compound & symmetry & system & theory & remark & result \\
\hline
CaSn$_{0.5}$Ru$_{0.5}$O$_{3}$ & Pnma & random substitutional alloy & DFT-r2SCAN & - & mean sizes of spin moments in atomic spheres (Ru) 1.14 μB; mean sizes of spin moments in atomic spheres (O) 0.08 μB \\
GdYWO$_{6}$ & P2$_{1}$2$_{1}$2$_{1}$ & random substitutional alloy & DFT-r2SCAN & - & mean sizes of spin moments in atomic spheres (Gd) 6.86 μB \\
CaCu$_{3}$MnTi$_{3}$O$_{12}$ & Im-3 & random substitutional alloy & r2SCAN+U & - & mean sizes of spin moments in atomic spheres (Cu) 0.65 μB; mean sizes of spin moments in atomic spheres (Mn) 2.57 μB; mean sizes of spin moments in atomic spheres (O) 0.07 μB \\
Ni$_{0.5}$Fe$_{0.5}$MoO$_{4}$ & P2/c & random substitutional alloy & r2SCAN+U & The cell didn't keep the structure that is given, since the atoms of one kind of site moved 0.09 Å together, so its values are those of a distorted form & mean sizes of spin moments in atomic spheres (Fe) 3.39 μB; mean sizes of spin moments in atomic spheres (Ni) 1.69 μB \\